First-principles data

RPBE//r2SCAN+rVV10 gives the etch step (*Si)SiHCl2 + H2O(g) → *SiH + SiHCl2(OH)(g) (H2O breaking the last Si-Si back bond) on Si(111) with a single hydrogen atom chemisorbed on each first-layer silicon atom (1.15 nm² slab model) (remark: not checked against measurements) a pre-reaction adsorption energy (negative = favorable) of 0.05 eV, a reaction energy ΔE_r (free reactants → free products) of -1.03 eV, a final-state energy relative to the separated reactants (products still adsorbed) of -0.82 eV and an E_des of the gaseous product of -0.21 eV. transition-state theory on optB88-vdW//r2SCAN+rVV10 (no better than guessing on published processes) gives the initial uptake of tetrakis(dimethylamido)zirconium after the inhibitor (dimethylamino)trimethylsilane (100 Pa; a full layer wherever it stays) on bare Cu(111) versus hydroxylated monoclinic ZrO2(-111), with 4.5 bridging OH per nm² (precursor at 10 Pa) (remark: r2SCAN+rVV10 missed its lab check on sticking probabilities; first steps on ideal surfaces, not a film's selectivity; this approach missed its lab check on selectivity) a log10 of the ratio of the uptake rate on Cu(111) to that on ZrO2 at 150 °C of 45.3. r2SCAN predicts that N bound to the Rh vacancy in rhodium monosilicide (Pnma) (N neighbouring 3 Si and 1 Rh, vacancy creation included, N from NH3 precursor giving off H2, Rh removed to its elemental phase) (remark: not checked against measurements) has an E_sol (no ZPE) of 3.84 eV and a zero-point-corrected energy of solution ΔE_sol of 3.42 eV. rev-vdW-DF2 predicts that the reaction Al(Me-amd)(CH3)2* → Al(CH3)2* + Me-amd* on Cu(111) (Me-amd: N,N'-dimethylacetamidinate) (remark: this method puts whole depositions too far uphill) has a reaction energy at infinite separation of the adsorbed species of 0.60 eV. PBE0-D3(BJ)/SMD//B3LYP-D4 gives the neutral hydrolysis of the Si–O bond of the borosilicate glass model cluster Si(OH)3–OB(OH)2 in water (+3 explicit H2O, pure H2O, associative) (remark: this method missed its lab check; in ωB97M-V/SMD it lies below a neighboring minimum, so is no barrier from that side) a G_rel of the 1st TS (forming Si–O bond, 25 °C, zero at separated reactants) of 48.2 kJ mol⁻¹ and a Gibbs free energy of TS3 (Si-O bond cleavage and H transfer) relative to the separated reactants at 25 °C of 67.3 kJ mol⁻¹. r2SCAN predicts that slip by 1/2[1-10] on the (111) plane in indium monophosphide (F-43m) (shuffle set, p = 2×10²⁰ cm⁻³) (remark: not checked against measurements) has a γ_usf, relaxed parallel as well as perpendicular to the slip plane of 901 mJ/m² and a u_max/u_slip on the γ-line, relaxed both normal to the plane and sideways of 0.5. HSE06-D3(BJ)//r2SCAN+rVV10 predicts that a neutral Pb atom on Si's site in Cl-covered Si(001)-2×1 (2.36 nm² cell) (remark: r2SCAN+rVV10 missed its lab check) has a segregation energy to the first (top) atomic layer from the 9th (negative = energetically favored) of 0.05 eV, a layer-9-to-layer-2 segregation energy, negative values favour segregation of -0.16 eV, a segregation energy to the 3rd atomic layer from the 9th, between the dimer rows (negative = energetically favored) of -0.25 eV, an energy change on moving the atom from the ninth to the third layer, beneath a dimer row of 0.07 eV, an E_seg(9→4), inter-row site, negative = favourable of -0.23 eV and a ΔE_seg (L9 → L4, sub-dimer-row site), <0 favourable of 0.17 eV. LAK predicts that GaPd (P213) (relaxed using the r2SCAN functional) has a ρλ at constant λ of 15.8 ×10⁻¹⁶ Ω m². a collision-limit estimate on ωB97M(2)//PBE0-D3(BJ) predicts that the gas-phase reaction HfCl3I → HfCl2I + Cl (remark: not checked against measurements) has an upper bound on log10(k∞/s⁻¹) at 200 °C of -38.2, an upper bound on log10(k∞/s⁻¹) at 300 °C of -28.6 and an upper bound on log10(k∞/s⁻¹) at 400 °C of -21.8. scalar-relativistic Hartree-Fock gives an isolated pair of neutral P and Sc atoms (lowest electronic state found, relative to the separate atoms) (remark: not checked against measurements) an E_int at R = 1.6 Å of 7.084 eV, an E_int at R = 1.8 Å of 2.927 eV and an E_int at R = 2 Å of 0.933 eV. ωB97M-V/C-PCM//B3LYP-D4 gives the acidic hydrolysis of Si(OH)3-OH at the Si-O bond by H3O⁺ in aqueous solution (3 additional explicit H₂O, etchant at 1 mol L⁻¹, associative reaction path) (remark: this method missed its lab check; probably too high, as the hydronium must stay beside the bond) a Gibbs energy of activation at 25 °C taken as the largest increase from the reactants or any preceding minimum of 64.9 kJ mol⁻¹ and a log10(k_Eyring/s⁻¹) per bond at 25 °C with 1 mol/L etchant of 1.4. HSE06 + transition-state theory with a kT/h prefactor gives a regular O atom near the interface of amorphous SiO2 on β-Ga2O3(-201) (1.3 Å into the amorphous SiO2 from interface 2, total charge +1, reaction: among the atoms of O-H, a step that breaks Ga-O, Ga-O and O-H and forms O-H) (remark: one path at one site in one model; a more direct path may be much lower; not checked against measurements) a log10(k_f/s⁻¹) with zero-point energy correction at 125 °C of 5.1 and a log10(k_f/s⁻¹) with zero-point energy correction at 400 °C of 8.5.